| Crystal | Symmetry | Case | Method | Remark | Calculated widest gap near the Fermi level [eV] | Calculated gap between filled and empty levels [eV] |
|---|---|---|---|---|---|---|
| K4ZnP2 | No. 166 | Se_P, 1 of 8 replaced | DFT-PBEsol | doubtful: the moment doesn't fit the electron count, so bands are partly filled on this k-mesh | 0.666 | 0.000 |
| MgCdZnO3 | No. 8 | neutral H_i, (11-20)-oriented, in-plane biaxial strain of +1%, supercell size 24 atoms | DFT-PBEsol | - | 0.721 | 0.000 |
| BaHfO2S | P4mm | Fe substituting for Hf, 1 in 8 | DFT-PBEsol | - | 0.597 | 0.597 |
| CdZnSn2O6 | No. 146 | neutral Sn_Zn, calculated in a cell of 40 atoms | DFT-PBE | - | 0.976 | 0.000 |